Compound, Space group, Theory, Result
Sc₂N, "R3̄m, No. 166", PET-OMat-S (machine-learned potential), shear modulus (VRH average) 44.70 GPa; Young's modulus (Voigt–Reuss–Hill average) 115.3 GPa; relative total energy (P63mc phase taken as zero) 0.52 meV/atom; Hill-averaged Poisson ratio 0.290; polycrystalline longitudinal sound velocity 6.531 km s⁻¹; transverse elastic wave velocity in the polycrystal 3.550 km s⁻¹
ZrY₂P₃, "I4/mmm, No. 139", PET-OMAD-S (machine-learned potential), shear modulus (VRH average) 61.08 GPa; Young's modulus (Voigt–Reuss–Hill average) 151.2 GPa; single-crystal elastic constant C11 173.6 GPa; single-crystal elastic constant C12 99.66 GPa; single-crystal elastic constant C13 16.26 GPa; single-crystal elastic constant C33 251.8 GPa
TiSi4C5, I-4, PBEsol, shear modulus (VRH average) 117.1 GPa; Young's modulus (Voigt–Reuss–Hill average) 295.7 GPa; single-crystal elastic constant C11 336.2 GPa; single-crystal elastic constant C12 130.0 GPa; single-crystal elastic constant C13 153.4 GPa
GaAu₂Y₃, "P4/mmm, No. 123", MACE-MPA-0 (machine-learned potential), shear modulus (VRH average) 32.42 GPa; Young's modulus (Voigt–Reuss–Hill average) 85.57 GPa; single-crystal elastic constant C11 119.2 GPa; single-crystal elastic constant C12 57.95 GPa; single-crystal elastic constant C13 61.61 GPa; single-crystal elastic constant C33 111.7 GPa
Ga₂MgSe₄, "I4̄2m, No. 121", PBEsol, shear modulus (VRH average) 18.45 GPa; Young's modulus (Voigt–Reuss–Hill average) 47.79 GPa; single-crystal elastic constant C11 61.07 GPa; single-crystal elastic constant C12 46.54 GPa; single-crystal elastic constant C13 25.21 GPa
Cu₃Ni₂Al, "P6/mmm, No. 191", PET-OMat-S (machine-learned potential), shear modulus (VRH average) 57.57 GPa; Young's modulus (Voigt–Reuss–Hill average) 152.4 GPa; single-crystal elastic constant C11 231.8 GPa; single-crystal elastic constant C12 127.1 GPa; single-crystal elastic constant C13 76.24 GPa; single-crystal elastic constant C33 272.2 GPa
GaPtBa, "P6₃/mmc, No. 194", SevenNet-l3i5 (machine-learned potential), shear modulus (VRH average) 10.02 GPa; Young's modulus (Voigt–Reuss–Hill average) 28.22 GPa; single-crystal elastic constant C11 69.56 GPa; single-crystal elastic constant C12 58.51 GPa; single-crystal elastic constant C13 37.35 GPa; single-crystal elastic constant C33 61.73 GPa
ScAuO2, R-3m, MACE-MPA-0+D3(BJ) (machine-learned potential), shear modulus (VRH average) 32.87 GPa; Young's modulus (Voigt–Reuss–Hill average) 90.76 GPa; single-crystal elastic constant C11 177.2 GPa; single-crystal elastic constant C12 71.47 GPa; single-crystal elastic constant C13 100.6 GPa; single-crystal elastic constant C33 288.1 GPa
Ti₂HfC₂N, "P3m1, No. 156", MACE-MPA-0 (machine-learned potential), shear modulus (VRH average) 186.8 GPa; Young's modulus (Voigt–Reuss–Hill average) 452.8 GPa; single-crystal elastic constant C11 514.8 GPa; single-crystal elastic constant C12 140.3 GPa; single-crystal elastic constant C13 140.5 GPa; single-crystal elastic constant C33 484.8 GPa
Ir₂EuBaGe₆, "Amm2, No. 38", MACE-MPA-0 (machine-learned potential), shear modulus (VRH average) 35.82 GPa; Young's modulus (Voigt–Reuss–Hill average) 93.63 GPa; Hill-averaged Poisson ratio 0.307; polycrystalline longitudinal sound velocity 3.839 km s⁻¹; transverse elastic wave velocity in the polycrystal 2.026 km s⁻¹; Debye temperature derived from elastic moduli 244.0 K
SnSrO₃, "Cmcm, No. 63", PET-OMAD-S (machine-learned potential), shear modulus (VRH average) 68.68 GPa; Young's modulus (Voigt–Reuss–Hill average) 175.5 GPa; Hill-averaged Poisson ratio 0.278; polycrystalline longitudinal sound velocity 5.899 km s⁻¹; transverse elastic wave velocity in the polycrystal 3.272 km s⁻¹; Debye temperature derived from elastic moduli 459.5 K
HgCuAgSiSe₄, "I4̄, No. 82", PBEsol, shear modulus (VRH average) 19.42 GPa; Young's modulus (Voigt–Reuss–Hill average) 52.87 GPa; single-crystal elastic constant C11 82.05 GPa; single-crystal elastic constant C12 56.00 GPa; single-crystal elastic constant C13 55.68 GPa; single-crystal elastic constant C33 74.39 GPa
Ti2CSi, Imm2, PET-MAD-S 1.6 (machine-learned potential), shear modulus (VRH average) 109.8 GPa; Young's modulus (Voigt–Reuss–Hill average) 274.2 GPa; Hill-averaged Poisson ratio 0.248; polycrystalline longitudinal sound velocity 8.418 km s⁻¹; transverse elastic wave velocity in the polycrystal 4.872 km s⁻¹; Debye temperature derived from elastic moduli 699.6 K
ZnAuZrHf, "P4mm, No. 99", PET-OMat-S (machine-learned potential), shear modulus (VRH average) 27.45 GPa; Young's modulus (Voigt–Reuss–Hill average) 76.15 GPa; single-crystal elastic constant C11 123.7 GPa; single-crystal elastic constant C12 98.94 GPa; single-crystal elastic constant C13 112.0 GPa; single-crystal elastic constant C33 128.3 GPa
ZrTa3Ge2, Fmm2, PET-OMat-S (machine-learned potential), shear modulus (VRH average) 90.62 GPa; Young's modulus (Voigt–Reuss–Hill average) 231.8 GPa; Hill-averaged Poisson ratio 0.279; polycrystalline longitudinal sound velocity 4.923 km s⁻¹; transverse elastic wave velocity in the polycrystal 2.726 km s⁻¹; Debye temperature derived from elastic moduli 347.0 K
InCdIr₄Sr₄Si₂, "I4mm, No. 107", PET-MAD-S 1.6 (machine-learned potential), shear modulus (VRH average) 37.16 GPa; Young's modulus (Voigt–Reuss–Hill average) 89.46 GPa; Γ-point frequency of the computational cell's topmost phonon branch 375.8 1/cm; mixing energy relative to Sr₂Ir₂InSi and Sr₂Ir₂CdSi in the P4mm structure -0.833 meV/atom; Hill-averaged Poisson ratio 0.204; polycrystalline longitudinal sound velocity 3.564 km s⁻¹